Computed values

With transition-state theory on r2SCAN+rVV10, we obtain for the reaction [C6H6N]* + RuCpEt(CO)2 → [C6H6N]Ru(C5H5)Et(CO)* + CO (RuCpEt(CO)2 = dicarbonyl(cyclopentadienyl)(ethyl)ruthenium) at a full inhibitor layer of aniline (bound by aniline → C6H6N* + ½ H2; 4.5 per nm²), less one molecule per cell, on bare (100) face of TiN (supercell area 1.78 nm², p_gas = 10 Pa) (remark: not checked against measurements; from a constrained structure, not a true saddle; with estimated vibrations) a log10 of the prefactor of the reaction from the adsorbed state in s⁻¹ at 250 °C of 13.1 and a log10 of the forward rate constant from the adsorbed state (s⁻¹) at 250 °C of -19.6.
Calculations on SiH3(NSi2H6) adsorbed on a full inhibitor layer of aniline (bound by aniline → C6H6N* + ½ H2; 5.4 per nm²) on bare Cu(111) surface (supercell area 1.48 nm², p_gas = 10 Pa) with transition-state theory on optB88-vdW//r2SCAN+rVV10 (remark: not checked against measurements; with estimated vibrations) yield a log10 θ_mol,eq (fractional, non-reactive) at 250 °C of -8.0.
With transition-state theory on HSE06-D3(BJ)//r2SCAN+rVV10, we obtain for the reaction O-H* + WCl5 → O-WCl4* + HCl at a full inhibitor layer of bis(dimethylamino)dimethylsilane (bound by SiMe2(NMe2)2 + H* → SiC4H12N* + C2H7N; 1.8 per nm²) on amorphous Al2O3 with 7.2 OH per 100 Å² of surface (supercell area 1.11 nm², p_gas = 10 Pa) (remark: not checked against measurements; from a constrained structure, not a true saddle; one patch of a glass that a learned potential made; the slab has a lower form; the top may be a constrained point on the way into the layer; with estimated vibrations) a base-10 logarithm of the per-site net rate in s⁻¹ at 400 °C, assuming no competing reactions of 2.1 and a base-10 logarithm of the per-site net rate in s⁻¹ at 550 °C, assuming no competing reactions of 1.7.
Calculations on the reaction N-H* + Ru(PhEt)(Et-chd) → N-Ru(PhEt)(Et-chd·H)* (Ru(PhEt)(Et-chd) = (1-ethyl-1,4-cyclohexadiene)(ethylbenzene)ruthenium) on amorphous Si3N4 bearing 4.3 fluorine atoms and 4.3 NH groups per square nanometer (supercell area 1.16 nm², p_gas = 10 Pa) with transition-state theory on optB88-vdW//r2SCAN+rVV10 (remark: r2SCAN+rVV10 missed its lab check on sticking probabilities; a lower path may exist; crowded by its periodic images; its edge-sharing tetrahedra may be unusually reactive; one patch of a glass that a learned potential made; the saddle may be that of another motion; the slab has a lower form; with estimated vibrations) yield a log10 of the forward rate constant from the adsorbed state (s⁻¹) at 250 °C of -2.5.
Calculations on the reaction C10H23OSi* + H* → C10H24OSi at a full inhibitor layer of (dimethylamino)dimethyl(octyl)silane (bound by SiMe2(nOct)(NMe2) + H* → SiC10H23* + C2H7N; 2.8 per nm²) on amorphous SiO2 with 4.1 OH per 100 Å² of surface (surface cell area 1.45 nm²) with transition-state theory on optB88-vdW//r2SCAN+rVV10 (remark: r2SCAN+rVV10 missed its lab check on layers' densities and losses; one patch of a glass that a learned potential made; the slab has a lower form; with estimated vibrations) yield an Arrhenius activation energy for product desorption into the gas phase at 250 °C of 1.52 eV and a log10(k_des/s⁻¹) of the gaseous product at 250 °C of 4.8.
With r2SCAN+rVV10, we obtain for the reaction Hf(NMe2)4 → C8H23HfN4* + H* (by C-H scission; Hf(NMe2)4 = tetrakis(dimethylamido)hafnium) at a full inhibitor layer of CF3C2H4SH (bound by CF3C2H4SH → C3H4SF3* + ½ H2; 5.7 per nm²) on bare Ru(0001) (1.57 nm² cell) (remark: not checked against measurements; a surface atom is drawn up, over an unknown barrier; from a constrained structure, not a true saddle) an ETS relative to the separated reactants of 4.73 eV, a surface reaction barrier starting from the adsorbed state of 5.27 eV and a change in transition-state energy due to the inhibitor (inhibited − uninhibited, most favorable site on each) of 8.31 eV.
Calculations on H2 adsorbed on a-HfO2:OH (6.7 per nm²) with Ru(chd)(CO)2* from the Ru(chd)(CO)3 → Ru(chd)(CO)2* + CO step (supercell area 1.19 nm², p_gas = 10 Pa) with transition-state theory on HSE06-D3(BJ)//r2SCAN+rVV10 (remark: not checked against measurements; one patch of a glass that a learned potential made) yield a log10 θ_mol,eq (fractional, non-reactive) at 250 °C of -7.6.
Calculations on the reaction AlCl3 → AlCl2* + Cl* at a full inhibitor layer of butanethiol (bound by BuSH → C4H9S* + ½ H2; 6.1 per nm²), less one molecule per cell, on bare W(110) surface (surface cell area 1.48 nm²) with r2SCAN+rVV10 (remark: the inhibitors move aside, over an unknown barrier; the reference layer relaxed to a lower form) yield a Bader atomic charge of the Al atom taking part in the reaction, at the transition state of 1.78 e and a Bader atomic charge of the Cl atom taking part in the reaction, at the transition state of -0.67 e.
Calculations on the reaction RuCpEt(CO)2 → Ru(C5H5)(CO)2* + Et* (RuCpEt(CO)2 = dicarbonyl(cyclopentadienyl)(ethyl)ruthenium) on amorphous-like RuO2 layer on Ru(0001) with 3.8 surface OH per nm² (modelling Ru's native oxide) (surface cell area 1.57 nm²) with RPBE//r2SCAN+rVV10 (remark: r2SCAN+rVV10 missed its lab check on barriers; its electronic state is in doubt; one patch of a glass that a learned potential made) yield a surface reaction barrier starting from the adsorbed state of 1.51 eV and an ETS relative to the separated reactants of 1.99 eV.
With transition-state theory on optB88-vdW//r2SCAN+rVV10, we obtain for H2 adsorbed on AlN(0001), with NH2 on three in four of the top Al atoms and NH3 on the rest, carrying the product of N-H* + MoCp2H2 → N-MoH2(C5H5)* + CpH (supercell area 1.00 nm², p_gas = 10 Pa) (remark: not checked against measurements; the polar slab has an unscreened field; the precursor's own reaction is doubtful) a log10 θ_mol,eq (fractional, non-reactive) at 250 °C of -7.6.
Calculations on the reaction Ru(chd)(CO)2* + H2 → RuH(CO)2(chd·H)* on hydroxylated monoclinic ZrO2(-111), with 4.5 bridging OH per nm², carrying the product of Ru(chd)(CO)3 → Ru(chd)(CO)2* + CO (1.33 nm² cell, gas at 10 Pa) with transition-state theory on r2SCAN+rVV10 (remark: not checked against measurements; other bonds change too; the adsorbed and transition states count from slightly different forms of the surface; the reference surface relaxed to a lower form; the saddle may be that of another motion; with estimated vibrations) yield a log10 of the prefactor of the reaction from the adsorbed state in s⁻¹ at 250 °C of 12.4 and a log10 of the forward rate constant from the adsorbed state (s⁻¹) at 250 °C of 4.3.